DFT results

| crystal | system | functional | remark | vertical transition level relative to the a-Si₃N₄ valence band maximum, q = -2 → -3 [eV] | relaxation energy after the vertical transition from charge -2 to -3 [eV] | vertical transition level relative to the a-Si₃N₄ valence band maximum, q = -3 → -2 [eV] | relaxation energy after the vertical transition from charge -3 to -2 [eV] | 1D configuration coordinate offset ΔQ, charge states -2/-3 [amu^½ Å] |
|---|---|---|---|---|---|---|---|---|
| near-interface N vacancy in SiO₂/Si₃N₄ | d = 4.6 Å from interface 1 into a-Si₃N₄, local coordination 3 × Si | HSE06 | one site in one model; the glass itself may hold the carrier; not converged with the cell's size; this method missed its lab check; includes rebonding | 5.29 | 1.09 | 2.78 | 1.42 | 11.2 |